DFT-HSE06 run on Sr5Cr5O14 in R-3m finished: calculated band gap = 0.0 eV